compound	symmetry	system	method	remark	FWHM at 0 K of the luminescence from hole capture by a centre of charge -1 [eV]
monoclinic HfO2	P21/c	C on O's site next to interstitial H, on the O site with 4 Hf neighbours at a mean 2.20 Å, net spin 1 μB at charge 0 and 0 μB at charge -1, in a metastable form at charge 0	DFT (r2SCAN)	one charge is never the lowest (negative U); the host also self-traps holes; such values missed their lab check	0.49